First-principles data

| Formula | System | Functional | Remark | ⟨Z*<sub>aa</sub>⟩ of Nb [e] | Average Nb Born charge Z* parallel to b [e] | Average Born effective charge of Nb along the c axis [e] | ⟨Z*<sub>aa</sub>⟩ of O [e] | Average O Born charge Z* parallel to b [e] | Average Born effective charge of O along the c axis [e] |
|---|---|---|---|---|---|---|---|---|---|
| perovskite SrTiO3 with 1 Nb for Ti and 1 N for O in 4 formula units | lowest arrangement found, stress-free, space group P4, pseudocubic axes a ≤ b ≤ c | PBEsol on r2SCAN+rVV10 geometries | not checked against measurements | 7.24 | 7.24 | 7.20 | -3.31 | -3.31 | -2.80 |